DFT results

DD-r2SCANH with spin-orbit coupling predicts that Tl2GeCl4 (Aea2, No. 41) has an excess of the least direct gap over the band gap by DD-r2SCANH of 0.23 eV.
DD-r2SCANH with spin-orbit coupling gives xenotime YPO4 (I41/amd, No. 141) an excess of the least direct gap over the band gap by DD-r2SCANH of 0.16 eV.